| Compound | Space group | Theory | Result |
|---|---|---|---|
| K6CdTe4 | P63mc | r2SCAN+rVV10 | 3p orbital population per K atom (occupied states) 6.0; potassium 3p band centre (filled states only, valence band top at zero) -13.83 eV; 4d orbital population per Cd atom (occupied states) 10; cadmium 4d band centre (filled states only, valence band top at zero) -7.84 eV; 5s orbital population per Te atom (occupied states) 1.8; tellurium 5s band centre (filled states only, valence band top at zero) -9.60 eV |
| V₄ZnAsN₂ | P6̄m2 | r2SCAN | 4p orbital population per As atom (occupied states) 3.5; centre of gravity of the occupied As 4p states with respect to the Fermi energy -4.51 eV; 2p orbital population per N atom (occupied states) 4.1; centre of gravity of the occupied N 2p states with respect to the Fermi energy -6.44 eV |